Calculated properties

BaMnP₂S₈ (space group No. 147), (112̄0)-oriented surface, 8.7 Å film / PBEsol+U / largest spin moment on one atom 4.188 μB
PuBr3 (space group Cmcm), sheet, 1 layer / optPBE-vdW / largest spin moment on one atom 5.049 μB